| Compound | Space group | System | Method | Result |
|---|---|---|---|---|
| BeCo$_2$O$_4$ | No. 227 | - | DFT (r2SCAN) | shear modulus 145 GPa; Young's modulus 364 GPa |
| KTlO2 | R-3m | - | DFT (r2SCAN) | calculated band gap 1.2 eV |
| Li$_3$NiCr$_2$O$_6$ | No. 2 | - | r2SCAN+U | largest atomic moment 2.33 μB; magnetisation 0.00 T; lead of parallel spins over the best other order -7 meV per magnetic atom |
| Sr$_3$CdBr$_8$ | No. 166 | - | DD-RSH-CAM with spin-orbit coupling | calculated excess of the least direct gap over the band gap by DD-RSH-CAM 0.00 eV |
| KCr5O2N4 | P-3m1 | transition: Curie | r2SCAN fit to orders | Curie-Weiss temperature by the fit to orders -1271 K; magnon bandwidth by the fit to orders 158 meV; spin-wave stiffness by the fit to orders 529 meV Å² |
| Cu(OH)F | No. 14 | - | DFT (r2SCAN) | calculated band gap 1.5 eV |
| RbAlTeS | No. 9 | - | HSEsol | net magnetic moment 0.0 μB per atom |
| LuHfNbO$_6$ | No. 9 | - | hybrid DFT (HSE06) | calculated band gap 4.9 eV |
| CaFe2SnO6 | C2/c | - | DFT (r2SCAN) | formation energy -2.1 eV per atom |
| Pb$_4$HgS$_5$ | No. 1 | - | r2SCAN+rVV10 | net magnetic moment 0.0 μB per atom |
| ScHCl$_2$ | No. 194 | - | G₀W₀@r2SCAN, before the exciton | calculated band gap by G0W0, before the exciton 5.06 eV |
| CaLa8Mn7O24 | P-1 | - | r2SCAN+U | density 6.43 g/cm³; energy above competing phases 7 meV/atom |